| Compound | Symmetry | Case | Method | Remark | Result |
|---|---|---|---|---|---|
| Hf$_{2}$Si$_{3}$C$_{5}$ | #156 | - | LDA | - | calculated minimum vertical band gap 1.280 eV |
| 1T-hafnium(IV) selenide | #164 | - | optB88-vdW | - | lowest q = 0 optical phonon frequency ν$_{opt}$ (minus sign if imaginary) 90.88 1/cm |
| hafnium monophosphide (HfP) | #225 | - | PBEsol | - | calculated VBM–CBM gap 0.00 eV |
| LiZrS$_{2}$ | #160 | - | PBE | without LO-TO splitting | highest optical phonon frequency at Γ 336 1/cm |
| ordered Hf$_{0.5}$Zr$_{0.25}$Ti$_{0.25}$S$_{2}$ | #111 | under 5 GPa | PBE | - | m$_{e}$* 0.20 mₑ |
| InAl$_{2}$Sb$_{2}$As | #156 | - | MS2 | - | formation energy per atom -0.25 eV per atom |
| VNbCN | P3m1 | +3% biaxial strain in the (11-20) plane | PW91 | - | density of states within about 0.2 eV of the Fermi energy 0.534 states/eV per atom; average electron speed at the Fermi level 3.235 10⁵ m/s |
| ordered AlSe$_{0.5}$S$_{0.5}$ | #187 | - | HSE06 | - | calculated VBM–CBM gap 2.03 eV |
| rock-salt titanium monocarbide | #225 | under 7.5 GPa | GFN1-xTB (tight binding) | without LO-TO splitting | highest optical phonon frequency at Γ 409 1/cm |
| TiCrC$_{2}$ | #123 | - | r²SCAN+rVV10 | doubtful; without LO-TO splitting | highest optical phonon frequency at Γ 727 1/cm |
| BaMn$_{3}$SnO$_{9}$ | #188 | - | PBE+U | - | largest on-site spin moment 3.160 Bohr magnetons |
| ordered Ni$_{2}$Ge$_{0.5}$Si$_{0.5}$ | #187 | under 5 GPa | PBEsol | - | relative volume change -2.215 % |